Computed values

monoclinic HfO$_2$ (P2$_1$/c, #14), Hf-site Zr paired with O-site S, charge +1, spin 1/2, on the O site with 3 Hf at a mean 2.08 Å, about C1 symmetry, nucleus: O with 3 Hf at 2.16 to 2.27 Å and 1 Zr at 2.23 Å, 2.82 Å from the atom with the most spin | HSE06 (remark: this charge is never the stable one) | site-projected net spin of p character (PAW sphere): 0.038 electrons
beta-Ga$_2$O$_3$, Ga-site In paired with Ga-site Be, charge 0, spin 1/2, on the Ga site with 4 O at a mean 1.84 Å and the Ga site with 6 O at a mean 2.00 Å, about C1 symmetry, nucleus: O with 3 Ga at 1.83 to 1.95 Å, 2.96 Å from the atom with the most spin | HSE06 | site-projected net spin of p character (PAW sphere): 0.015 electrons
alpha-Al$_2$O$_3$, Al-site Y paired with O-site N, charge 0, spin 1/2, about C1 symmetry, nucleus: N with 3 Al at 1.88 to 1.99 Å and 1 Y at 2.31 Å, part of the defect and with the most spin | HSE06 | site-projected net spin of p character (PAW sphere): 0.533 electrons
AlN, Al-site Zr paired with Al-site Mg, charge +1, spin 1/2, about Cs symmetry, nucleus: N with 3 Al at 1.91 Å and 1 Mg at 2.18 Å, with the most spin | HSE06 | site-projected net spin of p character (PAW sphere): 0.431 electrons
monoclinic ZrO2 (P21/c), W on Zr's site, charge -1, spin 3/2, about C1 symmetry, nucleus: O with 3 Zr at 2.14 to 2.25 Å and 1 W at 2.15 Å, 2.15 Å from the atom with the most spin | HSE06 | site-projected net spin of p character (PAW sphere): 0.012 electrons